Simulation summary

formula; space group; lab value; method; result
ZnNb2Ta3; #123; -; DFT (r2SCAN); "ρ 12.70 g/cm³; average distance from each atom to its closest neighbor 2.813 angstrom; length of lattice vector a 3.351 angstrom; c-axis length 9.250 angstrom; average distance from the Zn site to its 14 nearest neighbors 2.978 angstrom"
RhRu; Pm-3m; -; DFT (r2SCAN); "ρ 11.74 g/cm³; average distance from each atom to its closest neighbor 2.656 angstrom; length of lattice vector a 3.067 angstrom; average distance from the Ru site to its 8 nearest neighbors 2.656 angstrom"
aluminium monoselenide; #71; -; DFT (r2SCAN); "ρ 4.369 g/cm³; average distance from each atom to its closest neighbor 2.719 angstrom; Se–neighbour distance averaged over the 6 closest atoms 2.721 angstrom"
Al2In3P3Sb2; #160; -; DFT (r2SCAN); "ρ 4.502 g/cm³; average distance from each atom to its closest neighbor 2.539 angstrom; length of lattice vector a 4.239 angstrom; c-axis length 52.25 angstrom; average distance from the Sb site to its 4 nearest neighbors 2.692 angstrom"
BiNb2Li3O9; #164; -; hybrid DFT (HSE06); "ρ 4.933 g/cm³; average distance from each atom to its closest neighbor 2.022 angstrom; length of lattice vector a 5.537 angstrom; c-axis length 7.096 angstrom; average distance from the Li site to its 12 nearest neighbors 2.749 angstrom"
WNbGe2Si2; Cm; -; DFT (r2SCAN); "ρ 8.934 g/cm³; average distance from each atom to its closest neighbor 2.653 angstrom; length of lattice vector a 8.785 angstrom; b 3.299 angstrom; c-axis length 6.613 angstrom; interaxial angle β in the conventional cell 111.9 degrees"
V3Ta2WC6; P4mm; -; DFT (r2SCAN); "ρ 10.61 g/cm³; average distance from each atom to its closest neighbor 2.075 angstrom; length of lattice vector a 3.050 angstrom; c-axis length 12.97 angstrom; average distance from the W site to its 6 nearest neighbors 2.171 angstrom"
WVB4; #71; -; DFT (PBEsol); "ρ 9.382 g/cm³; average distance from each atom to its closest neighbor 1.935 angstrom; length of lattice vector a 3.018 angstrom; b 5.237 angstrom; c-axis length 6.227 angstrom; average distance from the V site to its 12 nearest neighbors 2.332 angstrom"
V2TaMoGe2; #99; -; DFT (r2SCAN); "ρ 9.770 g/cm³; average distance from each atom to its closest neighbor 2.564 angstrom; length of lattice vector a 3.569 angstrom; c-axis length 6.993 angstrom; average distance from the Mo site to its 5 nearest neighbors 2.623 angstrom"
hafnium(IV) sulfide; #12; HfS2 (hexagonal, P-3m1): density = 6.03 g/cm³ (theoretical density); DFT (r2SCAN); "ρ 5.949 g/cm³; average distance from each atom to its closest neighbor 2.519 angstrom; length of lattice vector a 18.68 angstrom; b 3.678 angstrom; c-axis length 5.914 angstrom; interaxial angle β in the conventional cell 90.41 degrees"
GaCuHf; #187; -; DFT (r2SCAN); "ρ 10.75 g/cm³; average distance from each atom to its closest neighbor 2.544 angstrom; length of lattice vector a 4.141 angstrom; c-axis length 6.485 angstrom; average distance from the Cu site to its 3 nearest neighbors 2.430 angstrom"
Si3As4; #215; -; DFT (r2SCAN); "ρ 4.214 g/cm³; average distance from each atom to its closest neighbor 2.398 angstrom; length of lattice vector a 5.329 angstrom; average distance from the Si site to its 4 nearest neighbors 2.398 angstrom"
YSc2Ni3; P4/mmm; -; DFT (r2SCAN); "ρ 5.879 g/cm³; average distance from each atom to its closest neighbor 2.742 angstrom; length of lattice vector a 3.216 angstrom; c-axis length 9.692 angstrom; average first-shell bond length around the Ni site 2.939 angstrom"
Sc2ZrGaC; P4/mmm; -; DFT (r2SCAN); "ρ 4.892 g/cm³; average distance from each atom to its closest neighbor 2.413 angstrom; length of lattice vector a 4.442 angstrom; c-axis length 4.523 angstrom; average distance from the Zr site to its 2 nearest neighbors 2.262 angstrom"
CoMnCaP2; #119; -; DFT (PBEsol); "ρ 5.117 g/cm³; average distance from each atom to its closest neighbor 2.355 angstrom; length of lattice vector a 3.795 angstrom; c-axis length 9.729 angstrom; average distance from the Ca site to its 22 nearest neighbors 3.222 angstrom"
In3AlGaBAs6; #8; -; DFT (r2SCAN); "ρ 5.251 g/cm³; average distance from each atom to its closest neighbor 2.379 angstrom; length of lattice vector a 21.12 angstrom; b 4.030 angstrom; c-axis length 6.697 angstrom; interaxial angle β in the conventional cell 90.04 degrees"
XeCl2; I4/mmm; -; HSE06+D3; "ρ 2.196 g/cm³; average distance from each atom to its closest neighbor 2.525 angstrom; length of lattice vector a 5.754 angstrom; c-axis length 9.236 angstrom"
PbK2Br4; #12; -; hybrid DFT (HSE06); "ρ 3.850 g/cm³; average distance from each atom to its closest neighbor 3.129 angstrom; length of lattice vector a 15.07 angstrom; b 4.384 angstrom; c-axis length 9.287 angstrom; interaxial angle β in the conventional cell 121.8 degrees"
ZnHg2Pb2S5; #119; -; DFT (r2SCAN); "ρ 6.228 g/cm³; average distance from each atom to its closest neighbor 2.591 angstrom; length of lattice vector a 4.174 angstrom; c-axis length 31.88 angstrom; average distance from the Pb site to its 4 nearest neighbors 2.825 angstrom"
Mg5S3Se2; #119; -; DFT (r2SCAN); "ρ 2.592 g/cm³; average distance from each atom to its closest neighbor 2.492 angstrom; length of lattice vector a 4.090 angstrom; c-axis length 28.78 angstrom; average distance from the Mg site to its 4 nearest neighbors 2.501 angstrom"
Sb4Te4SeS3; #1; -; DFT (PBEsol); "ρ 5.732 g/cm³; average distance from each atom to its closest neighbor 2.587 angstrom; length of lattice vector a 7.338 angstrom; b 7.496 angstrom; c-axis length 7.711 angstrom; Se–neighbour distance averaged over the 3 closest atoms 2.790 angstrom"
Ag4LuLa3O4; #107; -; DFT (r2SCAN); "ρ 7.405 g/cm³; average distance from each atom to its closest neighbor 2.475 angstrom; length of lattice vector a 5.621 angstrom; c-axis length 15.44 angstrom; La–neighbour distance averaged over the 4 closest atoms 2.365 angstrom; Lu–neighbour distance averaged over the 4 closest atoms 2.180 angstrom"
indium monoarsenide; #87; InAs (F-43m): density = 5.68 g/cm³ (300 K); DFT (PBEsol); "ρ 6.884 g/cm³; average distance from each atom to its closest neighbor 2.759 angstrom; length of lattice vector a 11.15 angstrom; c-axis length 2.947 angstrom; average distance from the As site to its 8 nearest neighbors 2.995 angstrom"
NiCo3Zr8; #89; -; DFT (r2SCAN); "ρ 7.305 g/cm³; average distance from each atom to its closest neighbor 2.704 angstrom; length of lattice vector a 6.336 angstrom; c-axis length 5.466 angstrom; Co–neighbour distance averaged over the 10 closest atoms 2.716 angstrom; Ni–neighbour distance averaged over the 10 closest atoms 2.737 angstrom"